C substituting for O, with H added, near the a-SiO2/a-InGaZnO4 interface, 1.7 Å into the amorphous InGaZnO4 from interface 1 by HISS (remark: one site in one model; one charge is only metastable; the passivant doesn't stay bonded at the defect; includes a wider rearrangement of the stack; the same calculation in HSE06 missed its lab check) -> trap energy E_T − E_V for the +3/+2 transition, with respect to the a-InGaZnO4 valence band 3.69 eV
H_i near the a-Al2O3/a-InGaZnO4 interface, 5.2 Å into the amorphous Al2O3 from interface 2, bonded to 1 O at charge +1, bonded to 1 Al at charge -1 by HSE06 (remark: one site in one model; one charge is only metastable; its depth differs with its charge; this method missed its lab check) -> trap energy E_T − E_V for the +1/-1 transition, with respect to the a-InGaZnO4 valence band 3.74 eV, trap level (+1/-1) below E_C of a-InGaZnO4 -1.12 eV
Ga vacancy plus added H near the amorphous HfO2/amorphous InGaZnO4 interface, 1.0 Å into the amorphous InGaZnO4 from interface 1 by TASK (remark: one site in one model; a metastable level in HSE06; the glass itself may hold the carrier; includes a wider rearrangement of the stack; the same calculation in HSE06 missed its lab check) -> trap energy E_T − E_V for the 0/-1 transition, with respect to the a-InGaZnO4 valence band 2.10 eV